Calculated properties

O$_{13}$Ti$_{8}$ (R$\bar{3}$, rhombohedral) | DFT-HSE06 | enthalpy of formation: -3.10 eV atom⁻¹